DFT results

HSE06+D3 gives a freestanding sheet of Ti2PdS6 [#2] (1-layer-thick film) an E_vac − E_CBM of 5.12 eV.
HISS+SOC predicts that the NaAlI4 (100) surface [#82] (17.8 Å thick layer) has an E_vac − E_CBM of 2.29 eV.
LDA gives the MgPb2S3 (11-20) surface [#164] (12.0 Å thick layer) (remark: doubtful: the cells may differ in a second way, such as a distortion that only some of them made, so their differences needn't come from the stated change) an E_vac − E_CBM of 3.72 eV.
PBEsol predicts that the LiCl (10-10) surface [#194] (12.3 Å thick layer) has an E_vac − E_CBM of 1.85 eV.
r²SCAN gives the (11-20) surface of YScCS [P63mc] (8.9 Å film) an E_vac − E_CBM of 3.30 eV.
HSE06 predicts that a thin (010)-oriented layer of Ag2AlF5 (~14 Å thick, indexed on the ordered crystal's axes, outermost F replaced by H) has an E_vac − E_CBM of 3.99 eV.
HISS predicts that the Pb4CdS3Se2 (11-20) surface [#160] (4.2 Å thick layer) has an E_vac − E_CBM of 2.88 eV.
PBEsol gives the K3BiO4 (110) surface [#2] (7.6 Å thick layer) an E_vac − E_CBM of 2.96 eV.
HSE06 gives the (010) surface of Ga3AlAs2Sb2 [Cm] (6.3 Å film) an E_vac − E_CBM of 4.59 eV.
PBEsol gives the Na3Sr3Sb2Bi (10-10) surface [#189] (7.1 Å thick layer) an E_vac − E_CBM of 2.75 eV.
LDA predicts that the K2PtAs2 (100) surface [#63] (12.6 Å thick layer) has an E_vac − E_CBM of 2.01 eV.
SCAN predicts that the SrSnTeO6 (11-20) surface [#149] (10.7 Å thick layer) has an E_vac − E_CBM of 4.84 eV.
HSE12s+SOC gives the CdZn2Se3 (10-10) surface [#157] (18.4 Å thick layer) an E_vac − E_CBM of 3.86 eV.
HSE06 gives the rock-salt PbPo (110) surface (11.6 Å thick layer) an E_vac − E_CBM of 4.31 eV.
HSE06@PBE predicts that the Ga2AlPAs2 (010) surface [#44] (4.0 Å thick layer) has an E_vac − E_CBM of 3.35 eV.
HSEsol gives the (010) surface of PbCd3Se2Te2 [Amm2] (10.1 Å film) an E_vac − E_CBM of 3.49 eV.